Calculated properties

Q: What does DFT-r2SCAN give for tetragonal Rh2VSn(101) [I4/mmm, no. 139] (outermost layer Rh, subsurface Sn)?
A: The WF is 4.07 eV.

Task: estimate the DFT-r2SCAN result for a disordered solid solution of GdSc0.875Al0.125O3 [Pnma, no. 62].
Answer: heat of formation -3.76 eV/atom

Task: estimate the DFT-HSE06 result for the (101) surface of LaYO3 [Ibca] (ending in YO2 over O, from the bulk band edges).
Answer: electron affinity (EA) 0.15 eV

Q: What does r²SCAN with HSE06 band edges give for a vacancy on the Ga sublattice (VGa) in cubic ordered In1.5Ga0.5O3 [Ia-3, no. 206] (remark: further charges may be stable)?
A: The (+2/+1) defect level above the top of the valence band is 0.75 eV, the (+2/+1) defect level below the bottom of the conduction band is 1.99 eV, the (+1/0) defect level above the top of the valence band is 1.35 eV, the (+1/0) defect level below the bottom of the conduction band is 1.40 eV, the (-2/-3) defect level above the top of the valence band is 1.91 eV and the (-2/-3) defect level below the bottom of the conduction band is 0.84 eV.

Q: What does DFT-r2SCAN give for zirconium tin carbide MAX phase(10-10) [P6_3/mmc, no. 194] (outermost layer Sn (out of Zr2Sn), subsurface 2 Zr (out of Zr2Sn) and 2 C)?
A: The WF is 3.73 eV.

Q: What does r²SCAN+rVV10 give for ScSnTe3 [P21/m]?
A: The single-layer thickness (outermost atoms, center to center) is 7.09 Å, the centre-to-centre layer separation in the crystal is 10.27 Å and the minimum interatomic separation between neighbouring layers is 3.98 Å.

Task: estimate the DFT-r2SCAN result for a neutral vacancy on the Zn sublattice (VZn) in cubic Ni2Zn3Si [Fd-3m, no. 227] (under zinc-rich conditions).
Answer: E_f 1.19 eV

Q: What does r²SCAN+rVV10 with HSE06 band edges give for Mg vacancy in NiAs-type MgTe [P63/mmc]?
A: The zero-phonon line (ZPL) for electron capture at q = +2 is 0.88 eV, the structural relaxation energy after a defect of charge +2 captures an electron is 0.77 eV, the average vibrational quantum for electron capture by a centre of charge +2 is 13 meV, the lower bound on the Huang–Rhys factor S for electron capture in charge state +2 is 59.0 and the classical electron capture barrier ΔE_b (initial charge +2) is 0.00 eV.

Task: estimate the DFT-r2SCAN result for a self-trapped electron in Y2Mo3O12 [Pba2].
Answer: self-trapping energy 0.75 eV, energy level below the conduction band minimum 1.87 eV, distortion energy E_dist 1.12 eV and hopping activation energy E_a 0.40 eV

Task: estimate the DFT-HSE06 result for a vacancy on the Sb sublattice (VSb) in triclinic K2ZnSb(SH)S3 [P-1, no. 2].
Answer: (+2/+1) defect level above the top of the valence band 0.00 eV, (+2/+1) defect level below the bottom of the conduction band 3.69 eV, (+1/-1) defect level above the top of the valence band 2.13 eV, (+1/-1) defect level below the bottom of the conduction band 1.56 eV, (-1/-3) defect level above the top of the valence band 2.22 eV and (-1/-3) defect level below the bottom of the conduction band 1.47 eV

Q: What does RPA+ on r²SCAN's orbitals give for V(O) migration in tetragonal strontium titanium trioxide (doubly positive) (remark: not checked against measurements)?
A: The migration barrier for a nearest-neighbor hop of 2.77 Å is 0.55 eV.

Task: estimate the r²SCAN with HSE06 band edges result for a native Ga interstitial (Ga(i)) in monoclinic digallium trisulfide [Cc, no. 9] (remark: further charges may be stable).
Answer: free-to-bound emission linewidth at room temperature (hole capture in charge state +2) 0.51 eV

Task: estimate the DFT-r2SCAN result for orthorhombic BaMg4Zn(100) [Pmma, no. 51] (outermost layer a half layer of Mg, subsurface Mg and BaMgZn).
Answer: WF 3.23 eV

Q: What does PBE0 give for the Cl-Cl pair (ClO–ClO) in alpha-aluminum(III) oxide?
A: The (+2/0) defect level above the top of the valence band is 7.46 eV.

Q: What does r²SCAN+rVV10 give for orthorhombic SrSc2Se4(001) [Pnma, no. 62] (outermost layer Se, subsurface Sr)?
A: The computed E_g(surface) is 1.29 eV.

Q: What does DFT-r2SCAN give for a small electron polaron in wurtzite-stannite Cu2HgGeS4 [Pmn2_1, no. 31] (remark: no self-trapped carrier was found)?
A: The self-trapping energy is 0.00 eV.